Simulation summary

- SnAg$_{2}$Pd$_{3}$ [Cmmm], (010) surface, film 12.3 angstroms in thickness: HSE06 density of states N(E) averaged over approximately E$_{F}$ ± 0.2 eV 0.188 states/eV per atom
- AlSiO$_{3}$, slab cut parallel to the (10$\bar{1}$0) plane, roughly 8 angstroms thick, using the ordered phase's crystallographic axes, outermost oxygen atoms replaced by selenium: r2SCAN electron affinity χ 2.48 eV
- Cu$_{2}$AgPt [P4/mmm], (110) surface, film 7.9 angstroms in thickness: HSE06 (remark: doubtful) density of states N(E) averaged over approximately E$_{F}$ ± 0.2 eV 0.310 states/eV per atom
- stannite-type CZTS, selenium incorporated on the copper sublattice, sublattice concentration 1/10: HSE06 computed largest spacing between adjacent energy levels near the Fermi level 1.090 eV, computed energy gap between occupied and unoccupied states 0.000 eV